First-principles data

r2SCAN+rVV10 predicts that orthorhombic EuYbInS4 (Pnma, orthorhombic) has a site moments (Eu) of 6.54 μB and a site moments (Yb) of -0.56 μB.
DFT (r2SCAN) predicts that monoclinic Cu3MnSe2S2 (C2, monoclinic) has a site moments (Mn) of 3.51 μB, a site moments (Se) of -0.20 μB and a site moments (S) of -0.16 μB.
DFT (r2SCAN) gives tetragonal CrNi12Zn3 (P4/mmm, tetragonal) a site moments (Cr) of -2.33 μB.
r2SCAN+U+rVV10 predicts that triclinic Na2TlVCl6 (P1, triclinic) has a site moments (V) of 1.76 μB.
r2SCAN+U predicts that Ac2CuCoO6 (C2/m) has a site moments (Cu) of -0.86 μB and a site moments (Co) of 2.75 μB.
DFT (r2SCAN) predicts that trigonal CsTc(SO4)2 (P-3, trigonal) has a site moments (Tc) of 1.23 μB.
r2SCAN+rVV10 predicts that cubic K2LiEuI6 (Fm-3m, cubic) has a site moments (Eu) of 6.45 μB and a site moments (I) of -0.06 μB.
DFT (r2SCAN) predicts that Y4ScIn2 (R-3m) has a site moments (Sc) of 0.69 μB and a site moments (In) of -0.07 μB.
DFT (r2SCAN) predicts that orthorhombic RbCoNp2S4 (Cmcm, orthorhombic) has a site moments (Co) of -1.83 μB and a site moments (Np) of 3.61 μB.
r2SCAN+U gives orthorhombic Pu2O2Cl5 (Cmmm, orthorhombic) a site moments (Pu) of 3.17 μB and a site moments (O) of -0.22 μB.
DFT (r2SCAN) gives tetragonal Co3NiPt4 (I4/mmm, tetragonal) a site moments (Ni) of 0.96 μB and a site moments (Pt) of 0.41 μB.
r2SCAN+U predicts that tetragonal Cs2BaNpF8 (I-4m2, tetragonal) has a site moments (Np) of 2.66 μB.